We ran r²SCAN on the Ge2 N2 Sr3(100) surface [P2₁/m] (top layer Ge, then Sr) and found that its E_vac − E_F is 3.03 eV. When the (111) surface of SmRh3C [Pm-3m] (ending in SmRh3 over C) is calculated with r²SCAN, the E_vac − E_F is 4.19 eV. When the rock-salt LaP(100) surface (top layer LaP, then LaP) is calculated with r2SCAN+rVV10, the E_vac − E_F is 3.84 eV. When the Cu1 Ga2 Nb1(111) surface [P4/mmm] (top layer Cu1 Ga2 Nb1, then Cu1 Ga2 Nb1) is calculated with r²SCAN, the E_vac − E_F is 4.59 eV. When the Al18 Mg3 W2(110) surface [Fd-3m] (top layer Al (out of Mg₂WAl₄), then 3 Al) is calculated with r²SCAN, the E_vac − E_F is 4.75 eV. We ran r2SCAN+rVV10 on the Sb16 Se3(0001) surface [R-3m] (top layer Sb, then Sb, Sb, Sb and Sb) and found that its E_vac − E_F is 4.24 eV. When the (01-12) surface of Mn3C2 [R-3c] (ending in Mn over C) is calculated with r²SCAN, the E_vac − E_F is 4.14 eV. When the C15 GdMg₂(110) surface (top layer a half-occupied layer of Mg, then GdMg) is calculated with r²SCAN, the E_vac − E_F is 3.51 eV. When the (100) surface of PdSi2 [Cmce] (ending in Pd over 2 Si) is calculated with r²SCAN, the E_vac − E_F is 4.14 eV. We ran r²SCAN on the (101) surface of SrZn5 [Pnma] (ending in Sr over Zn) and found that its E_vac − E_F is 3.06 eV. When the (101) surface of NaV3(PO4)3 [Ima2] (ending in O over V and 2 O) is calculated with r²SCAN, the E_vac − E_F is 5.73 eV. When the Cu1 Hg1 In1 Te3(100) surface [Cm] (top layer In, then Te) is calculated with r2SCAN+rVV10, the E_vac − E_F is 3.62 eV. We ran r²SCAN on the (0001) surface of Zr6CuBi2 [P-62m] (ending in Zr3Bi2 over Zr3Cu) and found that its E_vac − E_F is 3.83 eV. When the (111) surface of Fe2TiGa [Fm-3m] (ending in Ti over Fe) is calculated with r²SCAN, the E_vac − E_F is 3.46 eV. When the Rh1 Ru1 Ta1 Zn1(100) surface [F-43m] (top layer a half-occupied layer of TaZn, then RuRh) is calculated with r²SCAN, the E_vac − E_F is 3.92 eV. When the beta-TiFeH(101) surface [Pmma] (top layer Fe, then Ti₂H) is calculated with r²SCAN, the E_vac − E_F is 3.95 eV.